BaInSb (Pnma) was studied in DFT (r2SCAN), where its mean atomic volume equals 37.1 Å^3/atom.
Within DFT (PBEsol), Pb_K in potassium tantalate (Pm-3m) (1 of 8 replaced) (remark: doubtful) is found to have a substitution energy E_sub of 2.26 eV.
BrCoTe (R3m) was studied in r2SCAN+rVV10 (remark: doubtful), where its hole effective mass (harmonic mean over directions) equals 1.740 m0.
PPd2SnSr (Fmm2) was studied in PBEsol+DMFT, where its theoretical band gap equals 0.00 eV.
Within mBEEF, Au2MgMn (P4/mmm) (remark: doubtful: it includes the strain energy of another functional's geometry) is found to have a heat of formation of -0.56 eV per atom.
Within PET-OMat-S (machine-learned potential), the (101) face of CaNi4Si2 (I4/mcm) (7.6 Å slab) is found to have a surface formation energy of 1.53 J/m^2.
Within DFT (r2SCAN), neutral C_i in La3O2Sn (I4/mmm) (supercell of 30 atoms) is found to have a N(E) within ~0.4 eV of E_F of 0.309 states/eV per atom.
Co_Fe (site 4 of 5) in Fe7Ni2Pt3 (P2/m) (1 of 14 replaced) was studied in DFT (PBEsol), where its N(E) within ~0.4 eV of E_F equals 0.954 states/eV per atom, its spin polarisation of the electronic states near the Fermi level equals -37.31 %, its total magnetization of the cell equals 41.55 μB and its largest local magnetic moment (spin contribution) equals 2.777 μB.